Simulation summary

W in Pm-3n, interstitial F, in equilibrium with HF and H2 at 1 bar each, compound phases excluded
functional: PBEsol on rescaled r2SCAN geometries
remark: not checked against measurements
log10 of the fluorine solubility (atoms per host atom) at 100 °C: -69.6
log10 of the fluorine solubility (atoms per host atom) at 400 °C: -40.7
log10 of the fluorine solubility (atoms per host atom) at 800 °C: -27.2

Ru in P63/mmc, F–vacancy complex, equilibrium vacancies, 1 bar HF + 1 bar H2, compound formation excluded
functional: RPBE on rescaled r2SCAN geometries
remark: not checked against measurements
log10 of the fluorine solubility (atoms per host atom) at 100 °C: -67.7
log10 of the fluorine solubility (atoms per host atom) at 400 °C: -39.3
log10 of the fluorine solubility (atoms per host atom) at 800 °C: -26.1

Ru2Al3 in I4/mmm, interstitial F, in equilibrium with HF and H2 at 1 bar each, compound phases excluded
functional: r2SCAN+rVV10 on rescaled r2SCAN geometries
remark: not checked against measurements
log10 of the fluorine solubility (atoms per host atom) at 100 °C: -36.6
log10 of the fluorine solubility (atoms per host atom) at 400 °C: -22.0
log10 of the fluorine solubility (atoms per host atom) at 800 °C: -15.2

HfN in Fm-3m, interstitial F, in equilibrium with HF and H2 at 1 bar each, compound phases excluded
functional: PBEsol on rescaled r2SCAN geometries
remark: not checked against measurements
log10 of the fluorine solubility (atoms per host atom) at 100 °C: -50.2
log10 of the fluorine solubility (atoms per host atom) at 400 °C: -30.2
log10 of the fluorine solubility (atoms per host atom) at 800 °C: -20.8